{"formula": "C6Hf2Ta3V(100) slab", "sg": "C2/m", "case": "14.1 Å thick film", "xc": "PET-OMat-S (machine-learned potential)", "surface energy [J/m2]": 3.06}